| crystal | space group | system | theory | theoretical band gap [eV] | measured |
|---|---|---|---|---|---|
| InAlPAs | P4̄m2 | keeping the InAlPSb lattice | LDA | 0.42 | - |
| barium hexafluorostannate | R3̄m | -1% [112̄0] uniaxial strain | HSE06 | 7.61 | - |
| TiMo₂B₄ | Immm | - | HSE06 | 0.00 | - |
| Si₃GeO₈ | Pmmm | - | WC | 4.06 | - |
| Y4Te3SeS3 | C2 | - | DD-r²SCANH | 2.40 | - |
| In₂Ga₂AsP₂Sb | P2 | - | HSEsol | 0.51 | - |
| Na₄Pt₂S₂TeSe | Cm | - | r2SCAN | 0.97 | - |
| Sc2InN3 | P2/m | - | WC | 0.77 | - |
| CaNiAgSi2 | I-4m2 | on the lattice of CaNiCuSi2 | HSE12s | 0.00 | - |
| Ta₄Nb₄MnFe | Cmmm | +0.8% [010] uniaxial strain | HSE06 | 0.00 | - |
| Al₄SnSiTe₂ | I4̄ | keeping the Al₄SnSiSe₂ lattice | HSE06 | 1.25 | - |
| zincblende beryllium sulphide | F4̄3m | - | HSE03 | 3.85 | band gap 5.5 eV |